* SrCaAg (I4mm), neutral Sr vacancy, 27-atom cell: r²SCAN average nearest-neighbor outward relaxation at the defect site -0.044 Å, greatest distance moved by any host atom 0.598 Å
* ikunolite (Bi4S3), neutral Bi-site vacancy (6-fold site), 28-atom cell, Bi-rich: r2SCAN+D3(BJ)-ATM (remark: doubtful: it includes the strain energy of another functional's geometry) ΔEf 1.09 eV
* orthorhombic Hg7ZnTe8 (mercury zinc telluride) (Amm2), neutral Te self-interstitial, 32-atom cell, from the pure elements: r²SCAN (remark: doubtful: the cell, or its vacuum, may be too small for this result) ΔEf 1.34 eV
* RuCo3Cu4Au (Imm2): PET-OMat-S (machine-learned potential) K0 168 GPa
* Hf2Pd2Au intermetallic, (001) surface slab, about 10 Å thick (on the ordered crystal's own axes), with Cu for the outermost Au: GGA-PBEsol workfunction 4.21 eV
* tetragonal PtIn5 intermetallic (I4/mcm), (1 1 0) face, 10.5 Å film: r²SCAN D(E) averaged from about 0.2 eV below to about 0.2 eV above EF 0.482 states/eV per atom
* rhombohedral Cr2GaC (chromium gallium carbide) (R3m), (11-20) face, 5.6 Å film: GGA-PBEsol average nearest-neighbor distance ⟨dNN⟩ 2.040 Å, film thickness measured between the outermost atomic centers 4.313 Å, minimum atomic pair distance r_min 1.857 Å
* tetragonal MgLa4Zn intermetallic (P4/mmm), Sn-on-Mg substitution, 1 in 4: rev-vdW-DF2 (remark: doubtful: it relaxed to a cell whose proportions differ from the given one's by over 8%) D(E) averaged from about 0.4 eV below to about 0.4 eV above EF 1.211 states/eV per atom